bare Mo(110), tricarbonyl(cycloheptatriene)molybdenum adsorbed on a full inhibitor layer of 3-hexyne (bound by hexyne → C6H9* + ½ H2; 3.3 per nm²), less one molecule per cell,, 1.54 nm² cell, gas at 10 Pa by transition-state theory on optB88-vdW//r2SCAN+rVV10 (remark: not checked against measurements; with estimated vibrations) -> common logarithm of the fraction of sites occupied by the intact molecule at equilibrium at 250 °C, disregarding reactions -8.9
Ru(0001) with one hcp-bound O atom per four top-layer Ru atoms (2×2 periodicity), Hf atom (bonded to 4 Cl, and to O of the surface) of intact adsorbed HfCl4, at a coverage of 0.99/nm² by RPBE ΔSCF on r2SCAN+rVV10 geometries (remark: not checked against measurements; less sure for a transition metal in a compound) -> Hf 4f7/2 binding energy shift relative to Hf bonded to 4 Cl in gas-phase HfCl4, with the work function of the adsorbate-free surface added -2.85 eV
InGaZnO4 in a low-density amorphous state at 5.53 g/cm³, O atom (bonded to 2 In, 1 Ga and 1 Zn; 3.44 Å from the defect) at interstitial H (charge +1; as a hydroxyl; nearest metals Zn at 2.3 Å, Ga at 2.4 Å, Zn at 2.8 Å, Zn at 2.9 Å and Zn at 3.1 Å) by HSE06 on r2SCAN geometries (remark: such values missed their lab check; a learned potential made the glass) -> C_Q(¹⁷O) -2.42 MHz
cleavage of the Si–C bond in Si(OH)F2-CH2SiH3 (model cluster for SiC or SiCO) by aqueous HF2⁻, 3 added explicit waters, c(etchant) = 1 mol/L, along the associative path by ωB97M-V/C-PCM//B3LYP-D4 (remark: this method missed its lab check; the change with temperature is unreliable; B3LYP-D4 and ωB97M-V disagree, so the saddle may be misplaced) -> common logarithm of the transition-state theory (TST) rate per bond per second in 1 molar etchant at 80 °C -5.4
gas-phase reaction Hf(CH3O)(MeCp)2(CH3) + SiH3NHSiH3 → Hf(N(SiH3)2)(CH3O)(MeCp)(CH3) + MeCpH, second reactant: a molecular model of an imide bridge; surface modeled: silicon nitride; MeCpH: 1-methylcyclopentadiene by ωB97M-V//ωB97X-D3(BJ) (remark: not checked against measurements) -> enthalpy change of the reaction at 298 K 43.3 kJ/mol, Gibbs free energy change for the reaction at 100 °C and 1 bar 33.3 kJ/mol, Gibbs free energy change for the reaction at 200 °C and 1 bar 31.0 kJ/mol, Gibbs free energy change for the reaction at 300 °C and 1 bar 28.7 kJ/mol, Gibbs free energy change for the reaction at 400 °C and 1 bar 26.5 kJ/mol
aqueous conversion of [Ru(C2O4)(H2O)4]⁺ (octahedral, doublet, ligand bound by 2 carboxyl O) to [Ru(C2HO4)(OH)(H2O)4]⁺ (octahedral, doublet, ligand bound by 1 carboxyl O, protonated at carboxyl O), balanced by liquid water; ligand, in any protonation state: oxalate by ωB97M-V/SMD//B3LYP-D4 with no outer waters (remark: not checked against measurements) -> ΔG°(25 °C) 28.1 kJ/mol
the gas-phase reaction Ti(vinyl)(OMe)3 → TiH(OMe)3 + C2H2 by transition-state theory on PBE0-D3(BJ) (remark: not checked against measurements) -> decadic logarithm of k∞ in s⁻¹ at a temperature of 200 °C -10.8, decadic logarithm of k∞ in s⁻¹ at a temperature of 300 °C -6.5, decadic logarithm of k∞ in s⁻¹ at a temperature of 400 °C -3.4
cubic TiC, Sc_Ti by DFT (PBEsol) (remark: not checked against measurements) -> principal value of the isotropic elastic dipole tensor, P (positive = expansive) 6.6 eV